First-principles data

SiO$_{2}$(101) (α-cristobalite, single SiOH: 4.9 nm⁻²), C atom (bonded to 2 H and 2 C; one of 2 alike) of intact adsorbed Mg(EtCp)2, at a coverage of 0.61/nm² by r²SCAN ΔSCF on r²SCAN+rVV10 geometries (remark: its lab check passed, but had no case like this) -> core-level C 1s binding energy (from the vacuum level of the adsorbate-free surface, calibrated to one measured line) 289.64 eV